DFT results

When tetragonal Zn₂Ca₂Sr(100) surface [I4/mmm, #139] (9.8 Å thick film) is calculated with HSE06 hybrid DFT (remark: doubtful: it includes the strain energy of another functional's geometry), the surface formation energy is 0.47 J/m^2.
When tetragonal PtFeTi₂Sb₂(110) surface [I4̄2d, #122] (6.4 Å thick film) is calculated with HISS (remark: doubtful: it includes the strain energy of another functional's geometry), the surface formation energy is 1.76 J/m^2.
We ran PET-OMat-S (machine-learned potential) on the (10-10) surface of wurtzite CdTe [P63mc] (15.8 Å film) and found that its surface formation energy is 0.17 J/m^2.
When trigonal CoLaPoO₆(112̄0) surface [P312, #149] (5.2 Å thick film) is calculated with PBEsol+SOC, the surface formation energy is 0.65 J/m^2.